{"formula": "AuCa4", "sg": "Pm-3m", "xc": "PBEsol", "electron-phonon coupling constant λ": 0.186, "electrons' mean free path at 300 K [nm]": 15.36}
{"formula": "AsLa2Pd2Si", "sg": "P-6m2", "xc": "PBEsol", "resistivity at 300 K [μΩ cm]": 72.4}
{"formula": "cubic perovskite CsMgCl3", "sg": "Pm-3m", "case": "at 1 GPa", "xc": "BLYP", "lowest optical phonon at the zone centre (negative if imaginary) [cm⁻¹]": 78.19, "mean electronic relative permittivity": 2.903, "long-wavelength refractive index (mean over directions)": 1.704, "birefringence (extraordinary less ordinary index)": 0.000}
{"formula": "V6N", "sg": "P-31m", "xc": "HSE06", "lowest optical phonon at the zone centre (negative if imaginary) [cm⁻¹]": -225.3}
{"formula": "LaTi2Ga4", "sg": "I4/mmm", "xc": "PBEsol", "elastic constant C33 [GPa]": 149.7, "elastic constant C44 [GPa]": 6.73, "Poisson's ratio (Hill average)": 0.369}
{"formula": "Li2AgAuZrS4", "sg": "I222", "xc": "PBEsol", "electron effective mass [m_e]": 0.36}
{"formula": "SiZr2", "sg": "P63/mmc", "xc": "vdW-DF3-opt2", "density of states within about 0.2 eV of the Fermi level [states/eV per atom]": 0.405}
{"formula": "TlTeS", "sg": "P1", "case": "+0.75% biaxial strain in the (001) plane", "xc": "r2SCAN+SOC", "volume [Å³/atom]": 31.9}
{"formula": "ZrCoBi", "sg": "F-43m", "case": "+2% uniaxial strain along [110]", "xc": "r2SCAN", "energy relative to the unstrained cell [meV/atom]": 3.890, "uniaxial stress, positive in tension [GPa]": 3.151}
{"formula": "LuFeNO", "sg": "P4/mmm", "xc": "WC", "magnetic moment [μB/atom]": 0.96}
{"formula": "VFe4Pd", "sg": "F-43m", "case": "on the lattice of NbFe4Pd", "xc": "r2SCAN", "remark": "doubtful", "lowest optical phonon at the zone centre (negative if imaginary) [cm⁻¹]": 99.23}
{"formula": "InSiTi6", "sg": "P-6m2", "xc": "LDA", "volume [Å³/atom]": 15.8}
{"formula": "Ca2PbSeSrTe3", "sg": "Pm", "xc": "r2SCAN", "mean electronic relative permittivity": 6.991, "long-wavelength refractive index (mean over directions)": 2.644}
{"formula": "SrRhAl4Si2", "sg": "P4/mmm", "xc": "r2SCAN", "volume [Å³/atom]": 18.3}
{"formula": "Al2AsBi", "sg": "I-42d", "case": "on the lattice of Ga2AsBi", "xc": "LDA", "calculated band gap [eV]": 1.00}
{"formula": "CHf4N2", "sg": "I-4m2", "xc": "rev-vdW-DF2", "density of states within about 0.2 eV of the Fermi level [states/eV per atom]": 0.577}
{"formula": "OSn6", "sg": "P-31m", "xc": "LDA", "calculated band gap [eV]": 0.00}
{"formula": "NbRuMo4", "sg": "P3m1", "xc": "PET-MAD-S 1.6 (machine-learned potential)", "lowest optical phonon at the zone centre (negative if imaginary) [cm⁻¹]": 131.2}
{"formula": "ordered Zn1.5Cd0.5OS", "sg": "C2", "case": "(001)-plane biaxial strain: +3%", "xc": "r2SCAN+D4", "calculated smallest direct gap [eV]": 1.255}
{"formula": "GeO4Ti", "sg": "Cmmm", "case": "+1.5% uniaxial deformation along [001]", "xc": "PET-MAD-S 1.6 (machine-learned potential)", "mean lattice thermal conductivity at 300 K [W/(m K)]": 17.41, "mean lattice thermal conductivity at 300 K with a single isotope of each element [W/(m K)]": 17.64}
{"formula": "ordered Si0.5Ge0.25Sn0.25", "sg": "Cm", "case": "uniaxially strained by -1.5% along [010], zero transverse strain", "xc": "GFN1-xTB (tight binding)", "lowest optical phonon at the zone centre (negative if imaginary) [cm⁻¹]": -27.45}
{"formula": "Ti4TaV3Mn2", "sg": "Amm2", "case": "+3% uniaxial strain along [100], other dimensions held", "xc": "r2SCAN", "remark": "without LO-TO splitting", "highest zone-center phonon [cm-1]": 311}
{"formula": "ordered Cd0.5Zn0.5Se", "sg": "Cm", "xc": "PBEsol", "lowest optical phonon at the zone centre (negative if imaginary) [cm⁻¹]": 36.31}
{"formula": "ordered GaTa0.5Nb0.5O4", "sg": "Cm", "xc": "SevenNet-0+D3(BJ) (machine-learned potential)", "volume [Å³/atom]": 12.7}